Computed values

We ran DFT (r2SCAN) on the β-manganese monoboride (2 1 1) surface and found that its surface energy σ is 2.68 J m⁻². We ran DFT (r2SCAN) on the ScTiN2 (1 0 2) surface [#123] and found that its surface energy σ is 2.53 J m⁻². When the RhSe2Cl7 (0 0 1) surface [#14] is calculated with r2SCAN+rVV10, the surface energy σ is 0.16 J m⁻². When the (201) surface of Ti2Ge [Pnma] is calculated with DFT (r2SCAN), the surface energy σ is 2.01 J m⁻². We ran DFT (r2SCAN) on the Ni5SiB (0 0 1) surface [#125] (non-spin-polarized) and found that its surface energy σ is 2.13 J m⁻². We ran DFT (r2SCAN) on the Pd2Sb (1 1 2) surface [#36] and found that its surface energy σ is 0.97 J m⁻². When the Tl2MnCl4 (0 0 1) surface [#139] is calculated with r2SCAN+rVV10, the surface energy σ is 0.19 J m⁻². We ran r2SCAN+rVV10 on the (110) surface of CdZn2S3 [Cmc21] and found that its surface energy σ is 0.61 J m⁻². When the CuGeAs2 (1 0 1) surface [#122] is calculated with DFT (r2SCAN), the surface energy σ is 0.73 J m⁻². When the Ho3ScO6 (21-31) surface [#148] is calculated with DFT (r2SCAN), the surface energy σ is 1.44 J m⁻². We ran r2SCAN+rVV10 on the Ag2CuSbS4 (1 0 2) surface [#121] and found that its surface energy σ is 0.46 J m⁻². We ran DFT (r2SCAN) on the YPdSn (1 0 0) surface [#62] and found that its surface energy σ is 1.34 J m⁻². We ran r2SCAN+rVV10 on the (10-11) surface of beta-MoB2 [R-3m] and found that its surface energy σ is 3.20 J m⁻². When the MgGaAl (0 0 1) surface [#62] is calculated with DFT (r2SCAN), the surface energy σ is 0.86 J m⁻². We ran DFT (r2SCAN) on the (100) surface of Hf3Ge [P42/n] and found that its surface energy σ is 2.00 J m⁻². When the ZrTi2Ga4 (1 0 3) surface [#139] is calculated with DFT (r2SCAN), the surface energy σ is 1.74 J m⁻². When the (010) surface of TaNbW [Fmm2] is calculated with DFT (PBEsol), the surface energy σ is 2.78 J m⁻². When the ScSe3 (1 0 -3) surface [#11] is calculated with r2SCAN+rVV10, the surface energy σ is 0.26 J m⁻². When the (0001) surface of Rb2Sn2O3 [R-3m] is calculated with r2SCAN+rVV10, the surface energy σ is 0.36 J m⁻². We ran DFT (r2SCAN) on the A15 Mo3Ir (1 1 1) surface and found that its surface energy σ is 3.05 J m⁻². When the (01-11) surface of Ba5Co5O14 [P-3m1] is calculated with DFT (r2SCAN) (remark: may be polar), the surface energy σ is 0.91 J m⁻². When the (0001) surface of Ti5Al2CN2 [R-3m] is calculated with DFT (r2SCAN), the surface energy σ is 2.27 J m⁻². We ran DFT (r2SCAN) on the (01-15) surface of MgZrO3 [R3c] and found that its surface energy σ is 1.78 J m⁻². We ran DFT (r2SCAN) on the Sc2Ni3Ru (10-12) surface [#194] and found that its surface energy σ is 2.03 J m⁻².